| Crystal | Symmetry | System | Theory | Average volume per atom [Å³/atom] |
|---|---|---|---|---|
| ScTa5 | P-62m | under 1 GPa | r2SCAN+SOC | 19.0 |
| Cd2Zn5S7 | R3m | - | DFT (r2SCAN) | 21.1 |